DFT results

the reaction N2* → 2 N* on Si/Ti-terminated C54-TiSi2(131) (axes a < b < c) / rev-vdW-DF2 / N-N distance in the transition state (breaking bond): 1.80 Å / magnitude of the transition state's imaginary frequency (rigid slab): 571 cm-1 / net Bader charge on the adsorbate in the transition state: -2.74 e / zero-point correction to the forward barrier: -0.07 eV
gaseous Hf(NH2)(NMe2), name: amido(dimethylamido)hafnium / ωB97M-V//ωB97X-D3(BJ) / change in the cation's energy on relaxing from the neutral's geometry: -0.23 eV
an isolated pair of neutral Mn and Hf atoms, lowest electronic state found, head-on collision, by centre-of-mass energy / scalar-relativistic CCSD(T) (remark: not checked against measurements) / distance of closest approach (at 300 eV): 0.834 Å
a (001) superlattice of perovskite SrTiO3 and BaZrO3, 1 and 1 cation planes in turn, stress-free, space group Pc, pseudocubic axes a ≤ b / DFT (PBEsol) (remark: the same calculation in PBEsol on the r2SCAN+rVV10 structure missed its lab check) / optical permittivity along a: 5.12 / optical permittivity along b: 5.12 / optical permittivity along c: 5.38